Calculated properties

* barium arsenide BaAs2 (space group Pc): r²SCAN crystallographic density Dx 5.27 g/cm3, ΔE vs. competing phases -1 meV per atom, cohesion energy 3.57 eV atom⁻¹
* manganese zinc carbide Mn2ZnC (space group P6_3/mmc): r²SCAN (remark: the magnetic order is undecided) magnetic moment per atom 0.00 μB/atom